With scalar-relativistic r2SCAN, we obtain for the silicon–copper neutral-atom pair in isolation (lowest electronic state found, classical scattering by the repulsive part of the potential, by centre-of-mass energy) (remark: not checked against measurements) a momentum-transfer cross section (at 100 eV) of 2.84 Å², a momentum-transfer cross section (at 300 eV) of 1.74 Å², a momentum-transfer cross section (at 1000 eV) of 0.878 Å² and a momentum-transfer cross section (at 3000 eV) of 0.408 Å².
With transition-state theory on rev-vdW-DF2//r2SCAN+rVV10, we obtain for the reaction MoO2Br* + H2 → MoHOBr(OH)* on methylated amorphous SiO2 (a model of SiOCH), with 2.8 Si-CH3 and 1.4 OH per nm², carrying the product of O-H* + MoO2Br2 → O-MoO2Br* + HBr (1.45 nm² cell, gas at 10 Pa) (remark: not checked against measurements; one patch of a glass that a learned potential made; the slab may have a lower form; with estimated vibrations) a log10 of the rate constant of the reaction from the adsorbed state in s⁻¹ (250 °C) of -5.3.
Calculations on an O atom (bonded to 3 Al at 1.76 to 2.08 Å; 5.2 Å into the amorphous Al2O3 from the interface) in a stack of Al₂O₃-covered, indium-terminated InAs(001) with HSE06 (remark: one small model of the interface) yield an intrinsic-atomic-orbital (IAO) charge of O (ground state) of -0.89 e.
Calculations on the gas-phase dissociative ionization e⁻ + HfCl3(OAc) → HfCl2(OAc)⁺ + Cl + 2 e⁻ with r2SCAN-D4//ωB97X-D3(BJ) (remark: not checked against measurements) yield a thermochemical threshold energy at 0 K of 11.54 eV.
With r2SCAN + T-matrix and Boltzmann transport, we obtain for Sb on Al's site in zinc-blende AlAs (F-43m) (neutral, 1e20 defects/cm³) (remark: this method missed its lab check) a lattice thermal conductivity at 200 K of 29.4 W/(m K), a lattice thermal conductivity at 400 K of 19.6 W/(m K) and a lattice thermal conductivity at 600 K of 15.0 W/(m K).
With ωB97M-V//r2SCAN+rVV10, we obtain for atomic F adsorbed on hydroxylated α-Al2O3(0001), with 15.3 bridging OH per nm² (coverage 0.73 per nm²) (remark: not checked against measurements; at best metastable, as a reacted form is lower in r2SCAN+rVV10) an adsorption energy (negative if bound) of -0.89 eV and an adsorption energy (against half a free F2 molecule) of -0.07 eV.
With r2SCAN+rVV10, we obtain for the reaction SiH2Cl* + H* → SiH2* + HCl(g) (elimination from an adsorbed fragment; the group's Cl leaves with the other site's H, and its Si atom bonds to that site) at two neighbouring atoms of a step's edge (C-SiH2Cl and C-H) on 4H-SiC(0001) with single-bilayer steps and hydrogen passivation everywhere but the reaction site (2.62 nm² cell) (remark: the reference surface relaxed to a lower form; the saddle covers only part of the step) a zero-point correction to the activation barrier of -0.15 eV.
Calculations on the reaction CH2NCH* → CH2NC* + H* on Ni-terminated δ-Ni2Si(100) (axes b < a < c) with rev-vdW-DF2 (remark: not checked against measurements) yield a reaction energy (each species adsorbed separately) of 0.11 eV.